Calculated properties

formula & case & method & remark & result \\
\hline
surface reaction CH3N(CH3)CHO_ads → CH3N(CH3)CO_ads + H_ads on single-crystal Cu(111) & - & RPBE//rev-vdW-DF2 & - & energy of the transition state relative to the gas-phase reactant 1.47 eV \\
bond-breaking step Si2H6* → SiH3SiH2* + H* on bromine-precovered molybdenum (110), 3.6 Br nm⁻² & 1.12 nm² cell & r2SCAN+rVV10//rev-vdW-DF2 & the same calculation in rev-vdW-DF2 missed its lab check on clean surfaces' barriers; a reactant or product has no intact minimum; further bonds break past the saddle & energy of the transition state relative to the gas-phase reactant -4.30 eV \\
decomposition SiH3CH3* → SiH2CH3* + H* over Si-terminated PtSi(011), indexed with b < a < c & - & RPBE//rev-vdW-DF2 & - & energy of the transition state relative to the gas-phase reactant 0.59 eV \\
C2H4* → CH2CH* + H* on Ir(111) precovered with 3.9 CH3C/nm² & 1.03 nm² cell & rev-vdW-DF2 & this method missed its lab check on clean surfaces' barriers; any barrier to entering the layer is left out & energy of the transition state relative to the gas-phase reactant -0.67 eV \\
decomposition of SiF2* to SiF* + F* over silicon-terminated C54 TiSi2(111) with additional preadsorbed silicon (17.6 atoms/nm²) & 1.36 nm² cell & rev-vdW-DF2 & this method missed its lab check on clean surfaces' barriers; the layer has a lower arrangement that the search missed; the barrier may be far too high, as the path may not begin at the reactant's lowest pose; the surface itself rearranges; the layer rearranges into a lower form than its reference; the search may have missed a lower arrangement of the layer & energy of the transition state relative to the gas-phase reactant -1.03 eV; energy of the transition state less that on the clean surface, both relative to the gas -0.25 eV \\
surface dissociation step CH3F* + * → CH3* + F* on Al/Ni-terminated NiAl(110) & - & RPBE//rev-vdW-DF2 & - & energy of the transition state relative to the gas-phase reactant 0.86 eV \\
*SiF2I2 → *SiFI2 + *F on NbSi2(10-12) (Si-terminated) & - & RPBE//rev-vdW-DF2 & a lower path, on which other bonds change too, may exist; DFT didn't follow the whole path & energy of the transition state relative to the gas-phase reactant 1.00 eV \\
the reaction Ru(cymene)(chd)* → Ru(cyclo[C(CH(CH3)2)CHCHC(CH2)CHCH])(chd)* + H* on Ru(0001) precovered with 3.8 NH per nm² & 1.59 nm² cell, chd: 1,3-cyclohexadiene, cymene: p-cymene & RPBE//rev-vdW-DF2 & any barrier to entering the layer is left out & energy of the transition state relative to the gas-phase reactant 2.33 eV \\
bond-breaking step Rh(CH2CHCH2)3* → Rh(CH2CHCH2)2(CH2CHCH)* + H* on oxygen-precovered rhodium (111), 5.1 O nm⁻² & 1.57 nm² cell & rev-vdW-DF2 & this method missed its lab check on clean surfaces' barriers; any barrier to entering the layer is left out & energy of the transition state relative to the gas-phase reactant -0.52 eV \\
splitting of surface-bound SiH2I2 into adsorbed SiH2I and one iodine adatom on the silicon-terminated (112) face of tetragonal MoSi2 precovered with 12.1 oxygen atoms per square nanometer & 1.24 nm² cell & optB88-vdW//rev-vdW-DF2 & the same calculation in rev-vdW-DF2 missed its lab check on clean surfaces' barriers; the layer has a lower arrangement that the search missed; the barrier may be too high, as the path starts above the reactants' lowest state; the surface itself rearranges; the layer rearranges into a higher form than its reference, and a lower one may exist; may include a further rebuilding of the surface & energy of the transition state relative to the gas-phase reactant 3.14 eV \\
Me-amd* + SiCl3* formation from SiCl3N(C(CH3)(NCH3))(CH3)* on (111)-oriented, Si-terminated NiSi2 & Me-amd: N,N'-dimethylacetamidinate & optB88-vdW//rev-vdW-DF2 & the same calculation in rev-vdW-DF2 missed its lab check; only an estimate, as no saddle converged & energy of the transition state relative to the gas-phase reactant 0.24 eV \\
reaction Co(EtCp)2* → Co(cyclo[C(CHCH3)CHCHCHCH])(EtCp)* + H* on Al/Co-terminated CoAl(110) precovered with 1.9 CH3CH(CH2)CH3 per nm² & 1.6 nm² cell & RPBE//rev-vdW-DF2 & the program warned about an electronic state; any barrier to entering the layer is left out & energy of the transition state relative to the gas-phase reactant 1.66 eV \\
cyclo[CH2CH2CH2CH2CH2]* → cyclo[CH2CH2CH2CH2CH]* + H* on W(110) & - & RPBE//rev-vdW-DF2 & - & energy of the transition state relative to the gas-phase reactant 1.04 eV \\
surface reaction SiHCl3_ads → SiHCl2_ads + Cl_ads on single-crystal Ni(111) & - & RPBE//rev-vdW-DF2 & it probably has a faster way to split; the saddle is mainly another motion than the bond's breaking & energy of the transition state relative to the gas-phase reactant 1.14 eV \\
surface dissociation step TiI4* + * → TiI3* + I* on N/Ti-terminated TiN(100) & - & RPBE//rev-vdW-DF2 & DFT didn't follow the whole path & energy of the transition state relative to the gas-phase reactant -0.51 eV \\
the reaction RuCp2* → Ru(cyclo[CCHCHCHCH])(Cp)* + H* on Al-terminated RuAl(100) precovered with 22.3 Ru per nm² & 1.61 nm² cell & rev-vdW-DF2 & this method missed its lab check on clean surfaces' barriers; the barrier may be far too high, as the path may not begin at the reactant's lowest pose; the program warned about an electronic state; the search may have missed a lower arrangement of the layer & energy of the transition state relative to the gas-phase reactant -4.55 eV \\
surface dissociation step AlCl2I* + * → AlClI* + Cl* on Al/Rh-terminated RhAl(110) & - & rev-vdW-DF2 & this method missed its lab check; the saddle has no imaginary mode on a rigid slab; the top lies below the separated reactants or products & energy of the transition state relative to the gas-phase reactant -2.38 eV \\
the reaction Al(CH3CH(CH2)CH3)2(CH3O)* → Al(CH3CH(CH2)CH3)2* + CH3O* on Al-terminated Al3Ta(110) & - & RPBE//rev-vdW-DF2 & - & energy of the transition state relative to the gas-phase reactant 0.04 eV \\
the reaction Cu(hfac)(vtms)* → Cu(vtms)* + hfac* on Al-terminated θ-CuAl2(001) precovered with 5.5 CH3 per nm² & 1.83 nm² cell, hfac: hexafluoroacetylacetonate, vtms: vinyltrimethylsilane, SiC5H12 & rev-vdW-DF2 & this method missed its lab check on clean surfaces' barriers; the surface itself rearranges; the layer rearranges into a higher form than its reference, and a lower one may exist & energy of the transition state relative to the gas-phase reactant -1.96 eV; energy of the transition state less that on the clean surface, both relative to the gas 1.27 eV \\
reaction Ru(EtCp)2* → Ru(cyclo[C(CHCH3)CHCHCHCH])(EtCp)* + H* on Ru/Si-terminated CsCl-type RuSi(110) & - & RPBE//rev-vdW-DF2 & the top lies below the separated reactants or products & energy of the transition state relative to the gas-phase reactant 1.71 eV \\
the reaction AlF2I* → AlF2* + I* on Al/Ir-terminated IrAl(110) & - & optB88-vdW//rev-vdW-DF2 & the same calculation in rev-vdW-DF2 missed its lab check; DFT didn't follow the whole path & energy of the transition state relative to the gas-phase reactant -2.58 eV \\